DFT results

1,3-dimethylimidazol-2-ylidene adsorbed on bare Cu2O(111) (coverage 0.81 per nm², reacted: C5H8N2O (with O from the surface, unbound)) was studied in r²SCAN+rVV10 (remark: other products may be lower), where its energy change on reactive adsorption of the gas-phase molecule (negative if exothermic) equals -2.87 eV.

Within HSE06-D3//r²SCAN+rVV10, the TiCl4 + clean bixbyite In2O3(111) system (coverage 0.56 per nm², reacted: split into TiCl3 (on In and O) and Cl (on In), 1 Ti-Cl bond opened) (remark: not checked against measurements; other products may be lower) is found to have an energy change on reactive adsorption of the gas-phase molecule (negative if exothermic) of -3.43 eV.

Within rev-vdW-DF2, adsorbed SiCl4 on clean CoSi2(111) with a Si–Co–Si triple layer as the outermost layer (coverage 0.91 per nm², reacted: split into SiCl2 (on Co) and 2 × Cl (on Co and Si), 2 Si-Cl bonds opened) (remark: not checked against measurements; other products may be lower) is found to have an energy change on reactive adsorption of the gas-phase molecule (negative if exothermic) of -1.19 eV.

PCl3(ads) on a-Al2O3, OH site density 7.2 /nm² (coverage 0.90 per nm², reacted: split into PCl2 (on O) and HCl (with H from the surface, unbound), 1 P-Cl bond opened) was studied in RPBE-D3//r²SCAN+rVV10 (remark: not checked against measurements; one small patch, and a learned potential made the glass; the surface is metastable, as it has a lower form; other products may be lower), where its energy change on reactive adsorption of the gas-phase molecule (negative if exothermic) equals -1.34 eV.

SiH2Cl2 adsorbed on bare hexagonal La2O3(0001) (coverage 0.83 per nm², reacted: split into SiH2Cl (on La and O) and Cl (on La), 1 Si-Cl bond opened) was studied in RPBE-D3//r²SCAN+rVV10 (remark: not checked against measurements; other products may be lower), where its energy change on reactive adsorption of the gas-phase molecule (negative if exothermic) equals -1.84 eV.

Within vdW-DF2, SO2 adsorbate on the clean (110) surface of molybdenum (coverage 0.89 per nm², reacted: split into 2 × O (on Mo) and S (on Mo), 2 S-O bonds opened) (remark: the same calculation in r2SCAN+rVV10 missed its lab check; other products may be lower) is found to have an energy change on reactive adsorption of the gas-phase molecule (negative if exothermic) of -7.99 eV.

Within r²SCAN+rVV10, SiH4 on the clean C(100) (2×1) surface, dimers symmetric (coverage 0.99 per nm², reacted: split into SiH3 (on C) and H (on C), 1 Si-H bond opened) (remark: this method missed its lab check; other products may be lower) is found to have an energy change on reactive adsorption of the gas-phase molecule (negative if exothermic) of -3.98 eV.

Within vdW-DF2, dicobalt hexacarbonyl tert-butylacetylene adsorbed on Ir(111), with a quarter layer of O in fcc hollows (2×2) (coverage 0.98 per nm², reacted: split into Co2C10H10O4 (on Ir), CO (on Ir and O) and CO2 (with O from the surface, unbound), 3 Co-C bonds opened and 1 Co-C bond formed) (remark: not checked against measurements; other products may be lower) is found to have an energy change on reactive adsorption of the gas-phase molecule (negative if exothermic) of -2.42 eV.

HI on an initially clean (010) face of NiSi, orthorhombic Pnma cell, shortest axis b (coverage 0.89 per nm², reacted: split into I (on Si) and H (on Si), 1 I-H bond opened) was studied in vdW-DF2 (remark: not checked against measurements; the thin slab distorts; other products may be lower), where its energy change on reactive adsorption of the gas-phase molecule (negative if exothermic) equals -2.95 eV.

ZrCp(NMe2)3 adsorbed on hydroxylated wurtzite ZnO(10-10), with 3.0 terminal OH, 3.0 bridging OH and 3.0 H2O per nm² (coverage 0.75 per nm², reacted: ZrC11H24N3 (with H from the surface, on O)) was studied in rev-vdW-DF2//r²SCAN+rVV10 (remark: not checked against measurements; other products may be lower), where its energy change on reactive adsorption of the gas-phase molecule (negative if exothermic) equals -1.29 eV.

Within RPBE-D3//r²SCAN+rVV10, CH2 adsorbed on β-Si3N4(0001) with 6.0 NH2 and 6.0 NH per nm² (coverage 0.67 per nm², reacted: CH3 (with H from the surface, on N)) (remark: not checked against measurements; other products may be lower) is found to have an energy change on reactive adsorption of the gas-phase molecule (negative if exothermic) of -4.00 eV.

Within RPBE, SiH3Cl adsorbed on a bare NiAl(110) slab (coverage 1.08 per nm², reacted: split into SiH3 (on Ni) and Cl (on Al and Ni), 1 Si-Cl bond opened) (remark: the same calculation in r2SCAN+rVV10 missed its lab check; other products may be lower) is found to have an energy change on reactive adsorption of the gas-phase molecule (negative if exothermic) of -0.46 eV.

ZrCp(NMe2)3 adsorbed on amorphous InGaZnO4 with 6.9 OH per nm² (coverage 0.86 per nm², reacted: ZrC11H24N3 (with H from the surface, on Ga and O)) was studied in rev-vdW-DF2//r²SCAN+rVV10 (remark: not checked against measurements; one small patch, and a learned potential made the glass; the surface is metastable, as it has a lower form; other products may be lower), where its energy change on reactive adsorption of the gas-phase molecule (negative if exothermic) equals -2.16 eV.

atomic N adsorbed on bare GaN(10-10) (coverage 1.01 per nm², reacted: N2 (with N from the surface, unbound)) was studied in HSE06-D3//r²SCAN+rVV10 (remark: not checked against measurements; other products may be lower), where its energy change on reactive adsorption of the gas-phase molecule (negative if exothermic) equals -3.39 eV.

EtSH adsorbed on bare monoclinic HfO2(001) (coverage 0.95 per nm², reacted: split into C2H5S (on Hf) and H (on O), 1 S-H bond opened) was studied in rev-vdW-DF2//r²SCAN+rVV10 (remark: not checked against measurements; the surface is metastable, as it has a lower form; other products may be lower), where its energy change on reactive adsorption of the gas-phase molecule (negative if exothermic) equals -1.67 eV.

Within vdW-DF2, SiMe3(NHSiMe3) adsorbed on bare Ru(0001) (coverage 0.99 per nm², reacted: split into Si2C5H16N (on Ru) and CH3 (on Ru), 1 Si-C bond opened) (remark: the same calculation in r2SCAN+rVV10 missed its lab check; other products may be lower) is found to have an energy change on reactive adsorption of the gas-phase molecule (negative if exothermic) of -0.21 eV.

iPrOH adsorbed on dried amorphous SiO2, with strained, exposed Si and 1.4 free OH per nm² (coverage 0.69 per nm², reacted: split into C3H7O (on Si) and H (on O), 1 O-H bond opened) was studied in HSE06-D3//r²SCAN+rVV10 (remark: the same calculation in r2SCAN+rVV10 missed its lab check; one small patch, and a learned potential made the glass; the surface is metastable, as it has a lower form; other products may be lower), where its energy change on reactive adsorption of the gas-phase molecule (negative if exothermic) equals -2.43 eV.

atomic O adsorbed on Ge(110), with one H on each top Ge atom (coverage 0.74 per nm², reacted: OH (with H from the surface, on Ge)) was studied in RPBE-D3//r²SCAN+rVV10 (remark: not checked against measurements; other products may be lower), where its energy change on reactive adsorption of the gas-phase molecule (negative if exothermic) equals -5.28 eV.

Within vdW-DF2, HBr adsorbate on the clean (111) surface of palladium (coverage 0.95 per nm², reacted: split into Br (on Pd) and H (on Pd), 1 Br-H bond opened) (remark: the same calculation in r2SCAN+rVV10 missed its lab check) is found to have an energy change on reactive adsorption of the gas-phase molecule (negative if exothermic) of -1.47 eV.

Within r²SCAN+rVV10, HBr adsorbed on a bare TiN(100) slab (coverage 0.86 per nm², reacted: split into Br (on Ti) and H (on Ti), 1 Br-H bond opened) (remark: this method missed its lab check; other products may be lower) is found to have an energy change on reactive adsorption of the gas-phase molecule (negative if exothermic) of -1.90 eV.

SiH3(NMe2) adsorbed on bare Si(100), with buckled dimers (p(2×2)) (coverage 0.85 per nm², reacted: split into SiH3 (on Si) and C2H6N (on Si), 1 Si-N bond opened) was studied in HSE06-D3//r²SCAN+rVV10 (remark: the same calculation in r2SCAN+rVV10 missed its lab check; other products may be lower), where its energy change on reactive adsorption of the gas-phase molecule (negative if exothermic) equals -2.62 eV.

SiMe3(NMe2) adsorbed on bare cubic TaN(100), distorted (coverage 0.65 per nm², reacted: split into SiC3H9 (on N) and C2H6N (on Ta), 1 Si-N bond opened) was studied in rev-vdW-DF2 (remark: the same calculation in r2SCAN+rVV10 missed its lab check; the thin slab distorts; the surface is metastable, as it has a lower form; other products may be lower), where its energy change on reactive adsorption of the gas-phase molecule (negative if exothermic) equals -1.17 eV.

H2O on OH/H-terminated GaAs(110), one OH per top Ga and one H per top As (coverage 0.74 per nm², reacted: split into OH2 (with H from the surface, unbound) and H (on O), 1 O-H bond opened) was studied in RPBE-D3//r²SCAN+rVV10 (remark: not checked against measurements; the surface is metastable, as it has a lower form; other products may be lower), where its energy change on reactive adsorption of the gas-phase molecule (negative if exothermic) equals -0.90 eV.

N2O adsorbed on a bare Si0.5Ge0.5(100) slab, p(2×2), dimers buckled (coverage 0.82 per nm², reacted: split into N2 (unbound) and O (on Si), 1 N-O bond opened) was studied in rev-vdW-DF2//r²SCAN+rVV10 (remark: the same calculation in r2SCAN+rVV10 missed its lab check; one random arrangement of the alloy; other products may be lower), where its energy change on reactive adsorption of the gas-phase molecule (negative if exothermic) equals -4.05 eV.

Si2Cl6 adsorbed on the hydroxylated (110) surface of rutile SnO2 carrying 4.7 terminal and 4.7 bridging OH per nm² (coverage 0.78 per nm², reacted: split into SiOCl3 (with O from the surface, unbound), SiCl2 (on O) and Cl (on Sn), 1 Si-Si and 1 Si-Cl bonds opened) was studied in rev-vdW-DF2//r²SCAN+rVV10 (remark: not checked against measurements; electrons probably enter the slab's conduction band, so it's sensitive to the cell and method; depends on the slab's thickness; other products may be lower), where its energy change on reactive adsorption of the gas-phase molecule (negative if exothermic) equals -3.62 eV.

Within rev-vdW-DF2, the TMA precursor adsorbed on bare Ti(0001) (coverage 0.84 per nm², reacted: split into AlC3H7 (on Ti) and 2 × H (on Ti), 2 C-H bonds opened) (remark: the same calculation in r2SCAN+rVV10 missed its lab check; the program warned about an electronic state; counts from the monomer, though the vapour can be largely dimers; other products may be lower) is found to have an energy change on reactive adsorption of the gas-phase molecule (negative if exothermic) of -4.40 eV.

FNO adsorbate on the clean (111) surface of copper (coverage 1.14 per nm², reacted: split into F (on Cu) and NO (on Cu), 1 F-N bond opened) was studied in r²SCAN+rVV10 (remark: this method missed its lab check), where its energy change on reactive adsorption of the gas-phase molecule (negative if exothermic) equals -2.35 eV.

Within RPBE-D3//r²SCAN+rVV10, EtSH adsorbed on hydroxylated monoclinic ZrO2(-111), with 4.5 bridging OH per nm² (coverage 0.75 per nm², reacted: split into C2H5S (on Zr) and H (on O), 1 S-H bond opened) (remark: not checked against measurements; other products may be lower) is found to have an energy change on reactive adsorption of the gas-phase molecule (negative if exothermic) of -1.23 eV.

Within HSE06-D3//r²SCAN+rVV10, HCHO adsorbed on hydroxylated anatase TiO2(001), with 4.7 terminal OH per nm² (coverage 0.78 per nm², reacted: CH3O2 (with OH from the surface, on Ti)) (remark: not checked against measurements; the real surface's reconstruction is left out; other products may be lower) is found to have an energy change on reactive adsorption of the gas-phase molecule (negative if exothermic) of -1.14 eV.

Within RPBE-D3//r²SCAN+rVV10, EtSH adsorbed on bare β-Ga2O3(010) (coverage 0.73 per nm², reacted: split into C2H5S (on Ga) and H (on O), 1 S-H bond opened) (remark: not checked against measurements; the surface is metastable, as it has a lower form; other products may be lower) is found to have an energy change on reactive adsorption of the gas-phase molecule (negative if exothermic) of -2.56 eV.

SiMe2(NMe2)2 adsorbed on bare α-MoO3(010) (coverage 0.77 per nm², reacted: split into SiC5H15N2 (on Mo and O) and CH3O (with O from the surface, unbound), 1 Si-C bond opened) was studied in rev-vdW-DF2//r²SCAN+rVV10 (remark: not checked against measurements; other products may be lower), where its energy change on reactive adsorption of the gas-phase molecule (negative if exothermic) equals -0.89 eV.

H2S on bare WC(0001) (W termination) (coverage 1.14 per nm², reacted: split into S (on W) and 2 × H (on W), 2 S-H bonds opened) was studied in vdW-DF2 (remark: the same calculation in r2SCAN+rVV10 missed its lab check; other products may be lower), where its energy change on reactive adsorption of the gas-phase molecule (negative if exothermic) equals -4.31 eV.